DFT results

Calculations on GeSiCSn (space group #156) (under uniaxial strain of -2.4% in the [11-20] direction) with PET-OMat-S (machine-learned potential) yield a volume of 18.7 Å^3/atom.